DFT results

ZrIr6Ga5 [Cmmm] by DFT-r2SCAN -> real part of the dielectric function at 633 nm 5.3, imaginary permittivity ε″ at 633 nm 16
NbNiPt5 [P4/mmm] by DFT-r2SCAN -> real part of the dielectric function at 633 nm 18, imaginary permittivity ε″ at 633 nm 29
Ag2PrGe2 [I4/mmm] by DFT-r2SCAN -> real part of the dielectric function at 633 nm -0.13, imaginary permittivity ε″ at 633 nm 14
NiFeP [I-4m2] by DFT-r2SCAN -> real part of the dielectric function at 633 nm -0.95, imaginary permittivity ε″ at 633 nm 21
Nb4GeC2As [P-6m2] by DFT-r2SCAN -> real part of the dielectric function at 633 nm -1.1, imaginary permittivity ε″ at 633 nm 18
AuPd5Si [P4/mmm] by DFT-r2SCAN -> real part of the dielectric function at 633 nm -6.8, imaginary permittivity ε″ at 633 nm 17
YCd3 [Fm-3m] by DFT-r2SCAN -> real part of the dielectric function at 633 nm -4.2, imaginary permittivity ε″ at 633 nm 28
ordered NiIn0.5Al0.5 [P4/mmm] by DFT-r2SCAN -> real part of the dielectric function at 633 nm 4.1, imaginary permittivity ε″ at 633 nm 12
Fe3Ir [Fm-3m] by DFT-r2SCAN -> real part of the dielectric function at 633 nm -3.4, imaginary permittivity ε″ at 633 nm 24
Ag2Ni3Ba [P6/mmm] by DFT-r2SCAN -> real part of the dielectric function at 633 nm -2.4, imaginary permittivity ε″ at 633 nm 18
Cu2Pd5Hf [I4/mmm] by DFT-r2SCAN -> real part of the dielectric function at 633 nm 1.1, imaginary permittivity ε″ at 633 nm 29
Zn2CuRh3Mg3 [P-62m] by DFT-r2SCAN -> real part of the dielectric function at 633 nm -3.9, imaginary permittivity ε″ at 633 nm 13